First-principles data

Task: estimate the DFT-HSE06 result for a regular Si-Si bond with an added N atom near the SiO2/Si0.75Ge0.25(001) interface, Si0.75Ge0.25 strained to Si (distance from interface 1 into the Si0.75Ge0.25: 1.6 Å) (remark: one site in one model; shallow levels aren't counted; the defect moves or rebonds away from this site; its rebonding leaves an atom further out short of a bond).
Answer: stable charge state at the VBM of Si0.75Ge0.25 1 e and stable charge q at the Si0.75Ge0.25 conduction-band edge Fermi level position -1 e

Task: estimate the DFT-r2SCAN result for N on Si's site near the interface of pseudomorphic Si0.75Ge0.25 on Si(001) (0.3 Å into the Si from interface 1, at a site bonded to 4 Si) (remark: one site in one model; shallow levels aren't counted).
Answer: stable charge state at the VBM of Si0.75Ge0.25 0.00 e and stable charge q at the Si0.75Ge0.25 conduction-band edge Fermi level position -1 e